Simulation summary

[SCAN] BiRu3Hf3P2 [P-6] (remark: doubtful: it includes the strain energy of another functional's geometry): formation energy from the elements = -0.79 eV atom⁻¹
[DFT (LDA)] hafnium disulfide [P6_3/mmc]: formation energy from the elements = -1.49 eV atom⁻¹
[revTPSS] Si5Ge4Sn [Imm2] (remark: doubtful: it includes the strain energy of another functional's geometry): formation energy from the elements = 0.07 eV atom⁻¹
[rSCAN] magnesium arsenide [Pn-3m]: formation energy from the elements = -0.62 eV atom⁻¹ [experimental value: Mg3As2 (phase not stated): formation enthalpy = -88.8 kcal/mol (298 K)]
[SevenNet-0 (machine-learned potential)] malayaite (SnCaSiO5): formation energy from the elements = -2.54 eV atom⁻¹
[PET-OMat-S (machine-learned potential)] ordered Cd0.5Hg0.5Se0.25Te0.75 [P3m1]: formation energy from the elements = -0.31 eV atom⁻¹
[PBE+D3(BJ)] ordered Zr0.5Ti0.5Te2 [P2/m], two-dimensional crystal, 1-layer slab: formation energy from the elements = -0.63 eV atom⁻¹
[PBE+D3] ordered Ge0.25Si0.75O2 [P2/m]: formation energy from the elements = -2.37 eV atom⁻¹
[DFT-PBEsol] vanadyl phosphate [C2/m]: formation energy from the elements = -2.32 eV atom⁻¹ [experimental value: VPO5 (phase not stated): formation enthalpy = -1658.5 kJ/mol (298 K)]
[PET-OMat-S (machine-learned potential)] SnPbSe2 [P4/nmm]: formation energy from the elements = -0.50 eV atom⁻¹
[DFT-PBEsol] PdPtGeSi [Pmn2_1]: formation energy from the elements = -0.60 eV atom⁻¹
[r2SCAN+D3(BJ)-ATM] polar orthorhombic zirconia: formation energy from the elements = -3.76 eV atom⁻¹ [experimental value: ZrO2 (α, monoclinic, P21/c): formation enthalpy = -263.04 kcal/mol (single crystal, 298.15 K)]
[revTPSS] ordered Ta0.75Nb0.25NO [Cm] (remark: doubtful: it includes the strain energy of another functional's geometry): formation energy from the elements = -1.78 eV atom⁻¹
[SevenNet-0 (machine-learned potential)] NiCo2V [R-3m]: formation energy from the elements = -0.20 eV atom⁻¹
[DFT-r2SCAN] ordered Sn0.5Si0.5O2 [C222_1] (remark: doubtful: it includes the strain energy of another functional's geometry): formation energy from the elements = -2.24 eV atom⁻¹
[DFT-r2SCAN] Mo3ReS5Te3 [Pm] (remark: doubtful: it includes the strain energy of another functional's geometry): formation energy from the elements = -0.52 eV atom⁻¹